ZrTaV$_2$Si$_4$ in Pmmm, No. 47 / MACE-MPA-0 (machine-learned potential) / V/N: 15 Å^3/atom